Calculations on SrAu4Si (space group Cmcm, #63) with r2SCAN yield an electrons per atom (filled shells, Au 5d) of 9.7, a band centre from the Fermi level (filled shells, Au 5d) of -4.83 eV, an electrons per atom (filled shells, Si 3p) of 3.2 and a band centre from the Fermi level (filled shells, Si 3p) of -4.01 eV.